Calculated properties

Crystal & System & Theory & Remark & Result \\
\hline
Si(100)-(2×1), with one H on each dimer atom & reaction Si-H* + Hf(NEtMe)4 → Si-NEtMe* + HfH(NEtMe)3 (ligand's swap with surface hydrogen), 1.18 nm² cell & r2SCAN+rVV10 & crowded by its periodic images & R(Si-N) in the transition-state geometry, new bond 2.42 Å; R(Hf-H) in the transition-state geometry, new bond 2.28 Å; d(Si–H) at the TS (bond cleaved) 1.53 Å; d(Hf–N) at the TS (bond cleaved) 2.14 Å; lower bound on the imaginary frequency of the transition state 104 1/cm \\
In-Ga-Zn oxide (amorphous, 1:3:6 metal atomic ratio) & Zn atom (neighbours O at 1.92, 1.93, 2.13 and 2.18 Å; nearest metal Zn at 2.86 Å; 2.14 Å from the defect) at an O vacancy (charge +1; the missing O was bonded to 1 Ga and 3 Zn; nearest metals Ga at 1.8 Å, Zn at 1.9 Å, Zn at 2.1 Å, Zn at 2.6 Å and Ga at 3.1 Å) & HSE06 on r2SCAN geometries & a learned potential made the glass; this form is never the stable one in HSE06 & site-projected s spin magnetisation (PAW sphere) 0.008 electrons; l = 1 projected spin population in the atom's PAW augmentation sphere 0.006 electrons; d spin density integrated over the atom's PAW sphere 0.004 electrons \\
gaseous CFBr2⁻ & singlet, anion of: dibromofluoromethyl radical & ωB97X-D3(BJ) & - & Hirshfeld charge on C -0.16 e; Hirshfeld charge on F -0.13 e; q$_{Hirshfeld}$ per Br atom -0.35 e \\
c-BN & cobalt-for-boron substitution, in its lowest form at each charge & DD-r2SCAN & the spin is unsure; not checked against measurements & minimum principal component of the elastic dipole tensor for q = 0 (positive = expansive) 15.1 eV; P$_{2}$ (q = 0), elastic dipole tensor eigenvalue with P$_{1}$ ≤ P$_{2}$ ≤ P$_{3}$ (positive for expansion) 25.1 eV; P$_{1}$ in the 0 charge state (elastic dipole principal values ordered P$_{1}$ ≥ P$_{2}$ ≥ P$_{3}$, positive for dilatation of the crystal) 25.1 eV \\
polar orthorhombic ZrO$_{2}$ containing Si on 3.12% of cation sites and uncompensated V_O on 3.12% of O sites & stress-free, one quasi-random Zr31SiO62 cell, single domain, axis 1 the long one and 3 along the polarization as counted from fluorite & DFT (LDA) & not checked against measurements & elastic modulus C11 378 GPa; elastic modulus C22 379 GPa; elastic modulus C33 336 GPa; elastic modulus C23 132 GPa; elastic modulus C13 127 GPa; elastic modulus C12 164 GPa \\
the reaction Mo(NH)(CO)3* → MoN(CO)3* + H* on Mo/N-terminated β-Mo2N(001) & - & RPBE//rev-vdW-DF2 & this method puts whole depositions too far uphill & energy change of the surface reaction, each species adsorbed on its own 0.36 eV \\
In-Ga-Zn oxide (amorphous, 3:1:2 metal atomic ratio) & In atom (bonded to 6 O; 3.16 Å from the defect) at interstitial H (charge -1; as H on metal; nearest metals In at 1.8 Å, In at 2.1 Å, Zn at 2.6 Å, Ga at 3.1 Å and In at 3.2 Å) & DFT (r2SCAN) & such values missed their lab check, which had only other elements; a learned potential made the glass; usually not the lowest form at this charge & QCC C_Q for In-115 133 MHz; EFG asymmetry parameter η 0.79 \\
interstitial N$_{2}$ molecule in a-InGaO with In:Ga = 1:2 & charge 0, as an N2 molecule, with N bonded to no metal, and N bonded to no metal & DFT (r2SCAN) & a learned potential made the glass & r(N–N) 1.096 Å; highest harmonic LVM wavenumber of the defect in a rigid host 2359 1/cm; average Bader charge of those N atoms -0.06 e \\
a-C:H network whose H atomic fraction is 36% (represented by C$_{96}$H$_{54}$) & one CO2 molecule, at one cell's bottleneck, in a ring of 24 C atoms, centred 2.03 Å from the nearest atom of the undisturbed glass, closest contact O to H 1.91 Å & r2SCAN on r2SCAN+rVV10 geometries & not checked against measurements; the glass is a bond-switching model; for the intact gas, which may also react with the glass & E$_{a}$ for permeation (highest transition state on the easiest route through the glass vs. the free gas) 1.21 eV; overall diffusion barrier along the optimal minimum-energy path (MEP) through the glass, referenced to the lowest-energy site 1.34 eV \\
In-Ga-Zn oxide (amorphous, 1:3:2 metal atomic ratio) & Ga atom (neighbours O at 1.83, 1.84, 1.88 and 1.88 Å; nearest metal Zn at 2.85 Å), defect-free, quenched sample 1 & LAK ΔSCF on r2SCAN geometries & not checked against measurements; a learned potential made the glass & Ga 2p BE shift vs. mean Ga BE of the defect-free film 0.14 eV \\
adsorbed Mo(CO)6 on alpha-cristobalite SiO2(101), 4.9 single SiOH/nm² & 0.61 intact molecules per nm² & HSE06-D3//r2SCAN+rVV10 & the same calculation in r2SCAN+rVV10 missed its lab check & adsorbate binding energy E$_{b}$ (more negative = stronger binding) -0.61 eV \\
adatom-bearing Ru(0001) & reaction Ru* + 3 Hhfac(g) → Ru(hfac)3(g) + 1.5 H2(g) at the added Ru atom (originally bonded to 3 Ru), 1.57 nm² cell & RPBE//r2SCAN+rVV10 & not checked against measurements; its electronic state is in doubt & overall reaction energy per atom removed -0.31 eV \\